First-principles data

formula & symmetry & case & functional & volume [Å³/atom] \\
\hline
Ba2N2F & No. 15 & (001)-plane biaxial strain: +2% & PET-MAD-S 1.6 (machine-learned potential) & 22.0 \\